Task: estimate the ωB97M-V//ωB97X-D3(BJ) result for the gas-phase dissociative ionization e⁻ + Ga(NH2) → Ga + NH2⁺ + 2 e⁻ (remark: not checked against measurements).
Answer: thermochemical threshold energy at 0 K 14.77 eV

Q: What does ωB97M-V//ωB97X-D3(BJ) give for the CF3⁺ + (CF3)2CFCO + 2e⁻ fragmentation channel of gas-phase C5F10O under electron impact (parent molecule: perfluoro(3-methyl-2-butanone))?
A: The thermochemical threshold energy at 0 K is 12.42 eV.

Task: estimate the CCSD(T)//ωB97X-D3(BJ) result for the reaction Zr(O)H(g) + e⁻ → ZrO⁺(g) + H⁻(g) + e⁻ (remark: not checked against measurements; some of this molecule's thresholds have a large triples correction).
Answer: thermochemical threshold energy at 0 K 8.85 eV

Q: What does PBE0-D3(BJ)//ωB97X-D3(BJ) give for the gas-phase dissociative electron attachment e⁻ + MoCl(OMe) → Mo(OMe)⁻ + Cl (remark: not checked against measurements)?
A: The thermochemical threshold energy at 0 K is 3.78 eV.

Q: What does r2SCAN-D4//ωB97X-D3(BJ) give for the gas-phase dissociative electron attachment e⁻ + MoBr2(CO) → MoBr(CO)⁻ + Br (remark: not checked against measurements)?
A: The thermochemical threshold energy at 0 K is 1.48 eV.

Task: estimate the PBE0-D3(BJ)//ωB97X-D3(BJ) result for the gas-phase electron-impact dissociative ionization IrBr3 + e⁻ → Br⁺ + IrBr2 + 2e⁻ (remark: not checked against measurements).
Answer: thermochemical threshold energy at 0 K 13.91 eV

Task: estimate the CCSD(T)//ωB97X-D3(BJ) result for the gas-phase dissociative ionization e⁻ + Sn(acac) → Sn + acac⁺ (rearranged) + 2 e⁻ (acac: acetylacetonato) (remark: not checked against measurements; an atom's spin-orbit lowering may be too small).
Answer: thermochemical threshold energy at 0 K 11.92 eV

Q: What does ωB97M-V//ωB97X-D3(BJ) give for the gas-phase dissociative electron attachment e⁻ + InCl2(NMe2) → InCl(NMe2)⁻ + Cl (remark: not checked against measurements)?
A: The thermochemical threshold energy at 0 K is 1.21 eV.

Q: What does ωB97M-V//ωB97X-D3(BJ) give for the gas-phase DI process e⁻ + GeCl3(NiPr2) → 2e⁻ + GeCl3⁺ + NiPr2 (remark: not checked against measurements)?
A: The thermochemical threshold energy at 0 K is 11.52 eV.

Task: estimate the PBE0-D3(BJ)//ωB97X-D3(BJ) result for the gas-phase dissociative ionization e⁻ + PdMe2 → PdMe + CH3⁺ + 2 e⁻ (remark: not checked against measurements).
Answer: thermochemical threshold energy at 0 K 12.08 eV

Task: estimate the PBE0-D3(BJ)//ωB97X-D3(BJ) result for dissociative electron ionisation of isolated C4F10 to CF3CFCF2CF3⁺ + F + 2e⁻ (cation rearranged) (parent molecule: decafluorobutane).
Answer: thermochemical threshold energy at 0 K 14.22 eV

Q: What does ωB97M-V//ωB97X-D3(BJ) give for dissociative electron attachment to gas-phase RuH2(PF3)3 forming PF3⁻ and RuH2(PF3)2 (remark: not checked against measurements)?
A: The thermochemical threshold energy at 0 K is 2.09 eV.